Formula	Symmetry	Case	Theory	Result
Bi2SbSe4	Imma	on the lattice of Bi2SbTe4	PBEsol	density of states within about 0.4 eV of the Fermi energy 0.415 states/eV per atom
Cd2Pd5Ag	I4/mmm	-	MVS	density of states within about 0.2 eV of the Fermi energy 0.527 states/eV per atom